DFT results

Formula	Case	Theory	Remark	Result
single F atom inserted into amorphous WSi$_{2}$	mean of the supercells, without zero-point correction	PBEsol on rescaled r2SCAN geometries	not checked against measurements; a cell of the glass isn't fully settled; a most stable site has a host atom moved to another place, and a lower one may have been missed; a learned potential made the glass	solution energy at the most stable site (per atom, from F2 gas) -2.37 eV
SiO$_{2}$(101) surface in the α-cristobalite phase with a silanol number of 4.9 OH/nm² (single silanols)	etch step (*O)3TiF + HCl(g) → (*O)2TiClF···*OH (HCl adding across the Ti-O back bond; Ti in place of the reacting Si atom), supercell cross-section 1.63 nm²	HSE06-D3(BJ)//r2SCAN+rVV10 with a CCSD(T) cluster correction	r2SCAN+rVV10 missed its lab check on barriers	activation barrier (from the adsorbed state) 0.74 eV; transition-state energy (relative to the separated reactants) 0.26 eV; reverse barrier 0.55 eV
α-BeO	point defect P$_{\mathrm{i}}$	r2SCAN	this charge state isn't settled	distance from the P atom to its nearest neighbour, O (charge +5) 1.54 Å; distance from the P atom to its nearest neighbour, O (charge +1) 1.66 Å; distance from the P atom to its nearest neighbour, O (charge 0) 1.59 Å; distance from the P atom to its nearest neighbour, O (charge -1) 1.62 Å
amorphous indium gallium zinc oxide with an atomic ratio of In:Ga:Zn = 2:1:2	Ga atom (bonded to 4 O; 2.93 Å from the defect) at interstitial H (charge -1; as a hydroxyl; nearest metals Zn at 2.5 Å, In at 2.7 Å, Ga at 2.7 Å, Ga at 2.9 Å and Ga at 3.0 Å)	HSE06 on r2SCAN geometries	such values missed their lab check; a learned potential made the glass; it may ionize in a larger cell; metals trap two of the electrons, and in HSE06 such forms are almost never as stable as charge +1; includes a lasting rearrangement of the glass	quadrupole coupling C_Q of ⁷¹Ga 27.5 MHz
amorphous indium gallium zinc oxide (In:Ga:Zn = 4:1:1 in atomic ratio) with interstitial oxygen	at a site where it rests at charge 0 as a peroxide ion, with O bonded to Ga at 1.94 Å, Zn at 2.11 Å, In at 2.47 Å, and O bonded to In at 2.25 Å, In at 2.29 Å	HSE06	a learned potential made the glass; not checked against measurements, and a related check on crystals missed; one site in one model	transition level above valence band (0/-2) 1.53 eV
gas-phase dissociative ionization e⁻ + ZnCl(OPh) → ZnCl + OPh⁺ + 2 e⁻	-	r2SCAN-D4//ωB97X-D3(BJ)	not checked against measurements	thermochemical threshold energy at 0 K 11.51 eV
B4 ZnO	point defect Si$_{\mathrm{Zn}}$, charge +2, C3v symmetry, local vibrational mode: the 2nd highest of 3, mainly a stretch of O-Si	HSE06 at r2SCAN's lattice	its lab check passed, but had no case like this	harmonic wavenumber 836 cm-1
isolated Ag adatom on H-terminated Si(100)-(2×1) (one H per dimer atom)	-	transition-state theory on r2SCAN+rVV10	this method missed its lab check on barriers; it lies within the top layers, so is no ordinary adatom	rate per path of hopping in the second easiest direction (25 °C) 2.4 s⁻¹; rate per path of hopping in the second easiest direction (100 °C) 550 s⁻¹; rate per path of hopping in the second easiest direction (250 °C) 280000 s⁻¹; rate per path of hopping in the second easiest direction (400 °C) 8.8e+06 s⁻¹